Computed values

Al1 In1 P2 [P$\bar{4}$m2, No. 115], zinc on the indium site (Zn$_{In}$) | DD-RSH-CAM (remark: this charge state isn't settled) | distance between Zn and its nearest neighbor P in the 0 charge state 2.39 Å | Δr(Zn) from the lattice site, q = 0 0.07 Å | distance between Zn and its nearest neighbor P in the -1 charge state 2.42 Å | Δr(Zn) from the lattice site, q = -1 0.01 Å